Calculated properties

CH/tin diselenide van der Waals heterostructure / r2SCAN+rVV10 (remark: unreliable, as it has next to no gap) / interface binding energy 13.1 meV/Å^2 / interlayer separation 2.81 Å / interlayer dipole step -0.561 eV
tin monoxide/molybdenum diselenide van der Waals heterostructure / r2SCAN+rVV10 / interface binding energy 13.3 meV/Å^2 / interlayer separation 3.80 Å / interlayer dipole step -0.106 eV
antimony triiodide/HfSSe van der Waals heterostructure / r2SCAN+rVV10 / interface binding energy 11.2 meV/Å^2 / interlayer separation 3.60 Å / interlayer dipole step -0.0797 eV
tungsten sulfoselenide/antimony telluride van der Waals heterostructure / r2SCAN+rVV10 / interface binding energy 15.7 meV/Å^2 / interlayer separation 3.51 Å / interlayer dipole step 0.0517 eV
scandium oxybromide/antimonene van der Waals heterostructure / r2SCAN+rVV10 / interface binding energy 9.14 meV/Å^2 / interlayer separation 3.77 Å / interlayer dipole step -0.0767 eV
SnO on MoSSe / r2SCAN+rVV10 / interface binding energy 13.4 meV/Å^2 / interlayer separation 3.76 Å / interlayer dipole step -0.0694 eV
cadmium chloride/copper tungsten sulfide van der Waals heterostructure / r2SCAN+rVV10 / interface binding energy 9.62 meV/Å^2 / interlayer separation 3.27 Å / interlayer dipole step -0.0390 eV